Simulation summary

| compound | case | functional | remark | result |
|---|---|---|---|---|
| amorphous In-Ga oxide (In:Ga = 1:5) | Ga atom (bonded to 4 O at 1.81 to 1.88 Å) (the higher in coupling of 2 such), defect-free, quenched sample 8 | DFT (r2SCAN) | such values missed their lab check; a learned potential made the glass | ⁷¹Ga NMR quadrupolar coupling parameter C_Q 17.2 MHz; asymmetry η<sub>Q</sub> of the quadrupole coupling tensor 0.62 |
| amorphous oxide of Ga and Zn in the atomic ratio 2:1 | Ga atom (bonded to 4 O at 1.83 to 1.94 Å), pristine structure from quench run 3 | DFT (r2SCAN) | such values missed their lab check; a learned potential made the glass | ⁷¹Ga NMR quadrupolar coupling parameter C_Q 20.8 MHz; asymmetry η<sub>Q</sub> of the quadrupole coupling tensor 0.67 |
| amorphous In-Ga oxide (In:Ga = 1:2) | Ga atom (neighbours O at 1.84, 1.92, 1.96 and 2.21 Å; H at 1.58 Å; nearest metal Ga at 3.14 Å; 1.58 Å from the defect) at an O vacancy holding two H (charge 0; as two H on metals; the missing O was bonded to 2 In and 1 Ga; nearest metals Ga at 1.9 Å, Ga at 2.7 Å, In at 2.9 Å, Ga at 3.2 Å and In at 3.3 Å) | HSE06 on r²SCAN geometries | such values missed their lab check; a learned potential made the glass | ⁷¹Ga NMR quadrupolar coupling parameter C_Q -26.1 MHz; asymmetry η<sub>Q</sub> of the quadrupole coupling tensor 0.35 |
| a-In–Ga–Zn–O with cation ratio In:Ga:Zn = 1:2:1 | Ga atom (bonded to 4 O at 1.85 to 1.91 Å), pristine structure from quench run 8 | HSE06 on r²SCAN geometries | such values missed their lab check; a learned potential made the glass | ⁷¹Ga NMR quadrupolar coupling parameter C_Q -15.0 MHz |
| amorphous oxide of Ga and Zn in the atomic ratio 1:1 | Ga atom (bonded to 4 O at 1.83 to 1.87 Å) (the lower in coupling of 2 such), pristine structure from quench run 7 | DFT (r2SCAN) | such values missed their lab check; a learned potential made the glass | ⁷¹Ga NMR quadrupolar coupling parameter C_Q 14.7 MHz; asymmetry η<sub>Q</sub> of the quadrupole coupling tensor 0.10 |
| amorphous In-Ga-Zn oxide (In:Ga:Zn = 3:1:1) | Ga atom (bonded to 5 O; 3.38 Å from the defect) at an O vacancy with one H 2.9 Å away (charge -1; as H on metal; the missing O was bonded to 2 In, 1 Ga and 1 Zn; the metals nearest to the vacant site are Ga at 1.4 Å, In at 2.0 Å, In at 2.2 Å, Zn at 2.4 Å and Ga at 3.2 Å) | LAK on r²SCAN geometries | such values missed their lab check; a learned potential made the glass; the structure isn't a minimum in HSE06; it may ionize in a larger cell; metals trap two of the electrons, and in HSE06 such forms are almost never as stable as charge +1 | ⁷¹Ga NMR quadrupolar coupling parameter C_Q -10.2 MHz |
| amorphous oxide of Ga and Zn in the atomic ratio 5:1 | Ga atom (bonded to 5 O; 2.59 Å from the defect) at an O vacancy (charge +2; the missing O was bonded to 3 Ga; nearest metals Ga at 2.6 Å, Ga at 2.7 Å, Ga at 2.8 Å, Ga at 3.0 Å and Ga at 3.4 Å) | DFT (r2SCAN) | such values missed their lab check; a learned potential made the glass | ⁷¹Ga NMR quadrupolar coupling parameter C_Q 34.7 MHz; asymmetry η<sub>Q</sub> of the quadrupole coupling tensor 0.53 |
| a-In–Ga–Zn–O with cation ratio In:Ga:Zn = 2:3:1 | Ga atom (bonded to 5 O at 1.82 to 2.08 Å), pristine structure from quench run 5 | DFT (r2SCAN) | such values missed their lab check; a learned potential made the glass | ⁷¹Ga NMR quadrupolar coupling parameter C_Q 18.4 MHz; asymmetry η<sub>Q</sub> of the quadrupole coupling tensor 0.80 |
| amorphous oxide of In and Ga in the atomic ratio 1:1 | Ga atom (bonded to 4 O; 3.70 Å from the defect) at interstitial H (charge -1; as a hydroxyl; nearest metals Ga at 2.4 Å, In at 2.5 Å, In at 2.6 Å, Ga at 3.1 Å and In at 3.2 Å) | DFT (r2SCAN) | such values missed their lab check; a learned potential made the glass; metals trap two of the electrons, and in HSE06 such forms are almost never as stable as charge +1; includes a lasting rearrangement of the glass | ⁷¹Ga NMR quadrupolar coupling parameter C_Q 16.4 MHz; asymmetry η<sub>Q</sub> of the quadrupole coupling tensor 0.83 |
| a-In–Ga–Zn–O with cation ratio In:Ga:Zn = 1:3:6 | Ga atom (bonded to 4 O; 3.95 Å from the defect) at interstitial H (charge -1; as H on metal; nearest metals Zn at 1.7 Å, Ga at 1.9 Å, Zn at 2.1 Å, Ga at 2.4 Å and Zn at 2.9 Å) | DFT (r2SCAN) | such values missed their lab check; a learned potential made the glass; usually not the lowest form at this charge | ⁷¹Ga NMR quadrupolar coupling parameter C_Q 16.8 MHz; asymmetry η<sub>Q</sub> of the quadrupole coupling tensor 0.41 |
| amorphous oxide of Ga and Zn in the atomic ratio 1:2 | Ga atom (bonded to 4 O at 1.83 to 1.87 Å), pristine structure from quench run 7 | HSE06 on r²SCAN geometries | such values missed their lab check; a learned potential made the glass | ⁷¹Ga NMR quadrupolar coupling parameter C_Q -7.5 MHz |
| glassy Ga<sub>2</sub>O<sub>3</sub> | Ga atom (bonded to 4 O; to 5 O without the defect; 3.89 Å from the defect) at an O vacancy holding one H (charge +1; as H on metal; the missing O was bonded to 3 Ga; nearest metals Ga at 1.9 Å, Ga at 2.2 Å, Ga at 2.2 Å, Ga at 3.2 Å and Ga at 3.4 Å) | HSE06 on r²SCAN geometries | such values missed their lab check; a learned potential made the glass | ⁷¹Ga NMR quadrupolar coupling parameter C_Q 11.2 MHz |
| amorphous In-Ga-Zn oxide (In:Ga:Zn = 1:4:1) | Ga atom (bonded to 4 O; 3.83 Å from the defect) at an O vacancy holding two H (charge 0; as two H on metals; the missing O was bonded to 3 Ga and 1 Zn; nearest metals Ga at 1.7 Å, Ga at 2.0 Å, Ga at 2.4 Å, Zn at 2.7 Å and Ga at 3.5 Å) | LAK on r²SCAN geometries | such values missed their lab check; a learned potential made the glass | ⁷¹Ga NMR quadrupolar coupling parameter C_Q 14.1 MHz |
| a-In–Ga–Zn–O with cation ratio In:Ga:Zn = 3:2:1 | Ga atom (bonded to 4 O; 2.79 Å from the defect) at interstitial H (charge +1; as a hydroxyl; nearest metals Ga at 2.4 Å, Zn at 2.5 Å, Ga at 2.8 Å, Zn at 2.9 Å and Ga at 3.1 Å) | LAK on r²SCAN geometries | such values missed their lab check; a learned potential made the glass; the sign means little, as η is near 1 | ⁷¹Ga NMR quadrupolar coupling parameter C_Q -8.4 MHz |